DFT results

| Crystal | Case | Functional | Remark | ¹¹⁵In C_Q [MHz] |
|---|---|---|---|---|
| amorphous-phase InGaZnO4 | In atom (bonded to 5 O and 1 H; to 5 O without the defect; 2.39 Å from the defect) at an O vacancy holding two H (charge +2; as one H on metal and a hydroxyl; the missing O was bonded to 1 In, 1 Ga and 1 Zn; nearest metals Ga at 1.8 Å, In at 2.4 Å, Zn at 2.5 Å, Zn at 3.0 Å and Ga at 3.6 Å) | LAK on r2SCAN geometries | such values missed their lab check, which had only other elements; a learned potential made the glass | -321 |